{"formula": "RuAl(110) surface carrying 16.0 adsorbed chlorine atoms per nm², with no adsorbates beforehand", "case": "periodic surface cell, 1.00 nm² in area", "xc": "r2SCAN+rVV10", "remark": "a rebuilt layer, which a real surface needn't reach; r2SCAN+rVV10's magnetism here may be an artefact", "mean Bader charge of added Cl bonded to 1 Al [e]": -0.81, "mean Cl-Al bond length for added chlorine bonded to 1 Al [Å]": 2.099}
{"formula": "amorphous HfO2 between TiN(001) electrodes with 5.2 more O per nm²", "case": "O atom (bonded to 1 Ti at 1.74 Å and 1 Hf at 2.12 Å with an angle of 151°; 1.7 Å from the defect's centre; 1.9 Å into the amorphous HfO2 from the electrode's outer plane) at a Ti vacancy (in the electrode's outer plane) in a stack", "xc": "r2SCAN ΔSCF", "remark": "atoms' shifts narrowly missed their lab check; one small model of the interface; the stack has a lower, rebuilt form; atoms move off their sites; the shift's zero is unsure by a few tenths of an eV", "O 1s core-level shift (CLS) referenced to the average binding energy 3 to 5.5 Å from the metal in amorphous HfO₂ with the defect absent [eV]": -0.69}
{"formula": "4H-SiC", "sg": "P63mc", "case": "interstitial O, net spin 1 μB at charge -1 and 0 μB at charge -2, in a metastable form at charge -1", "xc": "HISS", "remark": "one charge is never the lowest (negative U)", "mass-weighted atomic displacement between the relaxed -1 and -2 charge states [amu^½ Å]": 2.46, "maximum ionic displacement between the -1 and -2 charge states [Å]": 0.34}
{"formula": "reaction Ti(N(CH3)2)3(Cp)* + H* → Ti(N(CH3)2)3* + CpH* on Si-terminated C54-TiSi2(111)", "xc": "optB88-vdW//rev-vdW-DF2", "remark": "the same calculation in rev-vdW-DF2 missed its lab check; the saddle is only one stage's, and another may be higher; DFT didn't follow the whole path", "E_act vs. separately adsorbed reactants [eV]": 1.95}
{"formula": "Hf₀.₅Zr₀.₅O₂:(Gd,Ta) in the polar Pca2₁ phase, on 6.25% and 6.25% of cation sites respectively", "case": "mechanically free, single Hf₁₄Zr₁₄Gd₂Ta₂O₆₄ SQS, monodomain, long axis as 1, polarization as 3, sign of P taken from the fluorite reference", "xc": "r2SCAN", "remark": "not checked against measurements", "C11 [GPa]": 350, "C22 [GPa]": 392, "C33 [GPa]": 381, "C23 [GPa]": 128, "C13 [GPa]": 104, "C12 [GPa]": 135}
{"formula": "amorphous MoO₃ slab with a surface OH density of 4.1 per nm², modeling the native oxide on molybdenum", "case": "reaction O-H* + Mo(NMe2)4 → O-Mo(NMe2)3* + HNMe2 (Mo(NMe2)4 = tetrakis(dimethylamido)molybdenum), 1.46 nm² of surface per supercell", "xc": "r2SCAN+rVV10", "remark": "not checked against measurements; its electronic state is in doubt; one patch of a glass that a learned potential made", "E(separated products) − E(separated reactants) [eV]": -3.17}
{"formula": "rhombohedral YOF", "sg": "R-3m", "case": "P on Y's site", "xc": "DD-RSH-CAM", "remark": "a further charge may be stable", "highest stable charge q [e]": 2, "minimum stable charge q_min [e]": 0.00}
{"formula": "aqueous cleavage of the Si-O bond of Si(CH3)-O at a corner of the cage Si4O6, whose other corners bear H (a cluster model of a low-k organosilicate) by HF2⁻", "case": "1 M etchant, 3 more waters treated explicitly, associative channel", "xc": "r2SCAN-D4/SMD//B3LYP-D4", "remark": "this method missed its lab check", "effective activation Gibbs energy at 25 °C (maximum rise above the lowest preceding minimum, reactants included) [kJ/mol]": 45.1, "per-bond log10 TST rate (rate in s⁻¹) for 1 M etchant at T = 25 °C": 4.9}
{"formula": "O_Bi in free-standing monolayer BiOCl", "xc": "rev-vdW-DF2", "remark": "not checked against measurements", "zero-charge defect formation energy, reservoirs O₂ gas and elemental solid Bi [eV]": 6.32}
{"formula": "an adlayer of CH on Si-terminated HfSi(210) (axes b < c < a)", "case": "1.07 nm² cell", "xc": "optB88-vdW//rev-vdW-DF2", "remark": "not checked against measurements", "average formation energy per adsorbate at a coverage of 11.2 nm⁻², relative to gas-phase CH₄ and H₂ [eV]": 1.56}
{"formula": "molybdenum monophosphide", "sg": "No. 187", "case": "suspended (0001)-oriented film, 0.8 nm in thickness,, 5 atomic layers thick, Mo-terminated top and bottom, top side covered with 5.5 ordered F adatoms per nm², current in the [1-100] direction at 300 K", "xc": "r2SCAN", "remark": "not checked against measurements", "width-normalised ballistic conductance for a chemical potential shift of -0.2 eV [G₀/nm]": 8.59, "width-normalised ballistic conductance for a chemical potential shift of -0.1 eV [G₀/nm]": 7.11, "width-normalised ballistic conductance for a chemical potential shift of +0.1 eV [G₀/nm]": 5.63, "width-normalised ballistic conductance for a chemical potential shift of +0.2 eV [G₀/nm]": 5.14}
{"formula": "bare WC(0001), ending in W", "case": "reaction SiMe3(NMe2) → SiC4H12N* + CH3* (SiMe3(NMe2) = (dimethylamino)trimethylsilane), in-plane cell area 0.88 nm², pressure of the gas 10 Pa", "xc": "transition-state theory on optB88-vdW//r2SCAN+rVV10", "remark": "r2SCAN+rVV10 missed its lab check on sticking probabilities; a lower, reacted state exists; with estimated vibrations", "log10 of the net rate per site in s⁻¹ at 150 °C, ignoring competing reactions": 1.3, "log10 of the net rate per site in s⁻¹ at 250 °C, ignoring competing reactions": 0.2, "log10 of the net rate per site in s⁻¹ at 350 °C, ignoring competing reactions": -0.5, "log10 of the net rate per site in s⁻¹ at 450 °C, ignoring competing reactions": -1.0}
{"formula": "CH₃CHOH adsorbed on CO-precovered Rh(111) with 9.9 CO per nm²", "case": "slab area 1.01 × 10⁻¹⁴ cm² per cell", "xc": "optB88-vdW//rev-vdW-DF2", "remark": "the same calculation in rev-vdW-DF2 missed its lab check on clean surfaces; includes a transfer of charge that depends on the cell, and is probably overstated; it binds differently on the clean surface", "adsorption energy relative to that on the clean surface (positive = destabilized) [eV]": -0.09}
{"formula": "ordered PbZr₀.₅Ti₀.₅O₃", "sg": "No. 160", "case": "arsenic incorporated on the lead sublattice (As_Pb), lattice site of multiplicity 3 and Wyckoff letter a, bonded to 9 O, bond lengths averaging 2.77 Å", "xc": "r2SCAN", "remark": "this charge state isn't settled", "Q_Bader(As), q = -1 [e]": 0.70}
{"formula": "Ir(111)-(2×2) with 0.25 ML of O in fcc sites", "case": "O atom (bonded to 3 Ir of the surface) of adsorbed atomic O, θ = 0.98 nm⁻²", "xc": "RPBE ΔSCF on r2SCAN+rVV10 geometries", "O 1s XPS peak position on a Fermi-referenced binding-energy scale calibrated with one measured line [eV]": 530.23}
{"formula": "molecular O₂ interstitial defect in amorphous InZnO (In/Zn = 1/2)", "case": "at a site beside a void where it rests at charge 0 as a triplet O2 molecule, with O bonded to no metal, and O bonded to Zn at 2.34 Å, Zn at 2.44 Å, Fermi level at the conduction band minimum, against O2 gas", "xc": "HISS", "remark": "a learned potential made the glass; not checked against measurements, and a related check on crystals missed; without dispersion; one site in one model", "formation energy in charge state -1 [eV]": 0.14, "formation energy in charge state -2 [eV]": -0.47}
{"formula": "gaseous (CH3)2SiCH2Si(CH3)3", "xc": "ωB97M-V//ωB97X-D3(BJ)", "remark": "not checked against measurements", "adiabatic electron affinity [eV]": 1.10}
{"formula": "SiH(NMe2)3 adsorbed on Si(100)-(2×1), with one Cl on each dimer atom", "case": "molecular adsorption, coverage 0.85 nm⁻²", "xc": "r2SCAN+rVV10", "remark": "the gap nearly closes, so it's sensitive to the cell and method", "smallest interatomic distance between non-bonded adsorbate H and surface Cl atoms [Å]": 2.82, "largest change in C–H bond distance upon adsorption [Å]": 0.010}
{"formula": "YPtSi", "sg": "No. 62", "case": "r2SCAN-optimized geometry with lattice parameters b < a < c", "xc": "LAK + Boltzmann transport with a constant mean free path", "remark": "the same calculation in r2SCAN missed its lab check; a component's sign depends on the scattering that is assumed; so anisotropic that a polycrystal's value can lie far from the mean", "ordinary Hall effect (OHE) coefficient in a weak a-axis magnetic field at 295 K (negative for electrons) [×10⁻¹⁰ m³/C]": 4.82, "ordinary RH at 295 K (H ∥ b, low-field limit, negative if electron-like) [×10⁻¹⁰ m³/C]": -1.73, "low-field ordinary Hall coefficient RH at 295 K for B ∥ c [×10⁻¹⁰ m³/C]": 3.16, "ordinary Hall coefficient R0 in the weak-field limit at 295 K, averaged over directions (negative for electron-like carriers) [×10⁻¹⁰ m³/C]": 2.08}
{"formula": "RuH(PF₂)₂(PF₃)₂* dissociation into RuH(PF₂)₂(PF₃)* and PF₃* on Ru(0001)", "xc": "rev-vdW-DF2", "remark": "the barrier may be far too high, as the path may not begin at the reactant's lowest pose; the path may not begin at the reactant's pose", "Ru-P bond length in the transition state (breaking bond) [Å]": 2.72, "absolute value of the transition-state imaginary frequency, frozen slab [1/cm]": 14, "Bader charge on the adsorbate in the transition state (net) [e]": -0.60, "ZPE correction to Ea,fwd [eV]": -0.04}
{"formula": "bare W(110)", "case": "C atom (bonded to O, and to 4 W of the surface) of intact adsorbed CO, coverage 0.88 per nm²", "xc": "RPBE ΔSCF on r2SCAN+rVV10 geometries", "remark": "not checked against measurements", "C 1s CLS vs. O-bonded C in gas-phase CO (WF of the adsorbate-free surface added) [eV]": -6.74}
{"formula": "osmium", "sg": "No. 194", "case": "suspended 0.73 nm diameter [0001]-oriented nanowire, 13 atoms per unit cell", "xc": "RPBE on rescaled r2SCAN geometries", "remark": "this method missed its lab check on elements' work functions", "WF [eV]": 4.56}
{"formula": "Cu₂O(100) with a bridging OH density of 5.6 nm⁻², as a model of the native oxide on Cu", "case": "reaction O-H* + Ru(cymene)(chd) → O-Ru(chd)(cymene·H)* (Ru(cymene)(chd) = (1,3-cyclohexadiene)(p-cymene)ruthenium), 1.43 nm² of surface per supercell", "xc": "HSE06-D3(BJ)//r2SCAN+rVV10", "remark": "r2SCAN+rVV10 missed its lab check on barriers; a lower path may exist", "ΔETS (vs. separated reactants) [eV]": 0.80}
{"formula": "amorphous indium gallium oxide with In:Ga = 1:1", "xc": "r2SCAN", "remark": "a learned potential made the glass", "fraction of gallium atoms in 4-fold coordination [%]": 60, "fraction of gallium atoms in 5-fold coordination [%]": 37, "fraction of gallium atoms in 6-fold coordination [%]": 3}